First-principles data

formula, space group, system, method, remark, result
monoclinic (P21/c) HfO2 with Sc on 6.25% of the cation sites and compensating vacancies on 1.56% of the O sites, -, "stress-free, one quasi-random Hf30Sc2O63 cell", r²SCAN+rVV10, not checked against measurements, "min(apc, bpc, cpc) 5.099 Å; median of the three pseudocubic lattice parameters 5.174 Å; pseudocubic long-axis length 5.264 Å"
HfSiO₄, I4₁/amd, "V_Si, charge +1, spin 3/2, about Cs symmetry, nucleus: O with 1 O at 1.31 Å and 2 Hf at 2.21 to 2.84 Å, 6.54 Å from the atom with the most spin", DD-PBE0 on HSE06 geometries, "this charge is never the stable one; a lower, rearranged state exists; the state is in doubt; the ground state is unsure; the sign means little, as η is near 1", ¹⁷O quadrupole coupling constant -14.0 MHz
melt-quenched amorphous InGaZnO₄ (quench rate 270 K/ps), -, "In atom (neighbours O at 2.07, 2.08, 2.09, 2.16 and 2.57 Å; nearest metal Zn at 3.03 Å; 3.21 Å from the defect) at interstitial H (charge +1; as a hydroxyl; nearest metals Ga at 2.3 Å, Ga at 2.5 Å, In at 3.2 Å, Ga at 3.4 Å and In at 3.5 Å)", r²SCAN ΔSCF, "not checked against measurements; a learned potential made the glass; includes a lasting rearrangement of the glass; without the cell's charged background, about 0.2 eV higher per unit of positive charge", ΔEB(In 3d) with respect to the pristine-film In average 0.75 eV
clean (0001) facet of Ru, -, "methoxo(methyl)bis(methylcyclopentadienyl)hafnium adsorbed on a full inhibitor layer of aniline (bound by aniline → C6H6N* + ½ H2; 1.9 per nm²), less one molecule per cell,, 1.57 nm² cell", r²SCAN+rVV10, -, "shortest carbon–ruthenium distance, from the molecule to the surface 2.16 Å; precursor Hf height above the top non-hydrogen atom of the undisturbed layer 2.2 Å; Bader charge of the adsorbate -0.25 e"